{"compound": "Ba2SrTi3O9", "space_group": "Cmmm, orthorhombic", "system": "-2.25% uniaxial strain along [001]", "method": "DFT-PBE", "computed minimum direct energy gap [eV]": 1.919}
{"compound": "In2Al2P3As", "space_group": "R3m, rhombohedral", "method": "WC", "computed minimum direct energy gap [eV]": 0.951}
{"compound": "Ga4P3As", "space_group": "Cm, monoclinic", "system": "+3% uniaxial strain along [010], other dimensions held", "method": "DFT-PBEsol", "computed minimum direct energy gap [eV]": 0.860}
{"compound": "SrBi2Te4", "system": "two-dimensional crystal", "method": "HSE06@PBE", "computed minimum direct energy gap [eV]": 1.999}
{"compound": "SrZrO3", "space_group": "P4mm", "method": "DFT-HSE06", "computed minimum direct energy gap [eV]": 5.374}
{"compound": "GeSnS2Se2", "system": "two-dimensional crystal, +2.4% biaxial strain in its plane", "method": "DFT-HSE06", "computed minimum direct energy gap [eV]": 1.265}
{"compound": "InGa5Al2Se8", "space_group": "P3m1, trigonal", "method": "PBE0@PBE", "computed minimum direct energy gap [eV]": 2.243}
{"compound": "SnZrO3", "space_group": "Pm-3m, cubic", "method": "DFT-HSE06", "computed minimum direct energy gap [eV]": 2.683}